Calculated properties

Task: estimate the DFT-r2SCAN result for MoCo8 (space group I4/mmm).
Answer: first-neighbor distance r(Co–Co) 2.44 Å and closest Mo–Co contact distance 2.55 Å

Task: estimate the DFT-r2SCAN result for CrNi2Pd (space group P4/mmm, no. 123).
Answer: closest Cr–Ni contact distance 2.59 Å and closest Ni–Pd contact distance 2.59 Å

Task: estimate the DFT-r2SCAN result for Sr2Al2Si (space group C2/m, no. 12).
Answer: closest Al–Si contact distance 2.50 Å, closest Sr–Al contact distance 3.27 Å and closest Sr–Si contact distance 3.29 Å

Q: What does DFT-r2SCAN give for Ca5Ge2N6 (space group C2/m)?
A: The closest Ge–N contact distance is 1.84 Å and the closest Ca–N contact distance is 2.31 Å.

Task: estimate the DFT-r2SCAN result for RhAuSn4 (space group Pbam, no. 55).
Answer: closest Rh–Sn contact distance 2.69 Å and closest Au–Sn contact distance 2.73 Å

Q: What does DFT-r2SCAN give for ScUZr2N4 (space group P2/m, no. 10)?
A: The closest Sc–N contact distance is 2.28 Å, the closest Zr–N contact distance is 2.29 Å and the closest U–N contact distance is 2.32 Å.

Task: estimate the DFT-r2SCAN result for Ta2RhPt (space group I4/mmm, no. 139).
Answer: closest Ta–Pt contact distance 2.82 Å and closest Ta–Rh contact distance 2.82 Å

Task: estimate the r²SCAN+rVV10 result for TlAgReCl6 (space group P-31c).
Answer: closest Re–Cl contact distance 2.36 Å, closest Ag–Cl contact distance 2.74 Å and closest Tl–Cl contact distance 3.11 Å

Task: estimate the r²SCAN+U result for LiCuPdF6 (space group Pc, no. 7).
Answer: closest Cu–F contact distance 1.90 Å, closest Li–F contact distance 1.93 Å and closest Pd–F contact distance 1.93 Å

Task: estimate the DFT-r2SCAN result for CsCu(SO4)2 (space group C2/m, no. 12).
Answer: closest S–O contact distance 1.45 Å, closest Cu–O contact distance 1.96 Å and closest Cs–O contact distance 3.14 Å

Task: estimate the DFT-r2SCAN result for Ba4SrAu4 (space group C2/m, no. 12).
Answer: closest Ba–Au contact distance 3.24 Å and closest Sr–Au contact distance 3.24 Å

Q: What does r²SCAN+U give for BaMnAsO6 (space group P312, no. 149)?
A: The closest As–O contact distance is 1.83 Å, the closest Mn–O contact distance is 1.88 Å and the closest Ba–O contact distance is 2.68 Å.

Task: estimate the DFT-r2SCAN result for Mg4NiPt3 (space group I4/mmm).
Answer: closest Mg–Ni contact distance 2.69 Å and closest Mg–Pt contact distance 2.69 Å

Q: What does DFT-r2SCAN give for MgIrPtIn (space group F-43m, no. 216)?
A: The closest Ir–In contact distance is 2.76 Å, the closest Mg–Ir contact distance is 2.76 Å and the closest Mg–Pt contact distance is 2.76 Å.

Task: estimate the DFT-r2SCAN result for Ti3VS6 (space group P-31c, no. 163).
Answer: closest Ti–S contact distance 2.43 Å and closest V–S contact distance 2.45 Å

Task: estimate the DFT-r2SCAN result for Y3NiPt2Sn3 (space group P-62m, no. 189).
Answer: closest Ni–Sn contact distance 2.69 Å, closest Pt–Sn contact distance 2.86 Å and closest Y–Pt contact distance 2.99 Å